Computed values

As diffusion in the fcc Cu matrix, away from grain boundaries
functional: RPBE
remark: the same calculation in r2SCAN missed its lab check
migration barrier of the pair of substitutional As and a vacancy on Cu sites: 0.68 eV

rutile cell of 8 TiO2 formula units with 2 Ti replaced with La and 1 O atom removed, lowest-energy ordering identified, epitaxial (001) film strained biaxially by 0%, P1, parent rutile axes with a ≤ b
functional: PBEsol on r2SCAN+rVV10 geometries
remark: this method missed its lab check; the rutile cell is partly reconstructed
optical permittivity along a: 4.95
optical permittivity along b: 5.05
optical permittivity along c: 5.43

(2×1)-reconstructed Si0.5Ge0.5(100) with each dimer atom capped by a single H, Cl atom (bonded to Al; one of 3 alike) of intact adsorbed AlCl3, surface concentration Γ = 0.82 nm⁻²
functional: PBEsol ΔSCF on r2SCAN+rVV10 geometries
remark: not checked against measurements; one random arrangement of the alloy
core-level Cl 2p3/2 binding-energy shift (relative to Cl bonded to Al in gaseous AlCl3): -2.63 eV

first transition state in the aqueous cleavage of the Si-N bond of Si(NHSiH3)(NH2)2-NHSiH3 (a cluster model of silicon nitride) by water, 3 further explicit waters, in pure water, associative path; at this point: Si-O forms
functional: B3LYP-D4/C-PCM
Si-N distance (bond to the leaving group): 1.737 Å
magnitude of the imaginary frequency: 117 cm-1
Si-O distance (forming bond): 2.617 Å
angle between the forming bond and the bond to the leaving group: 175 degrees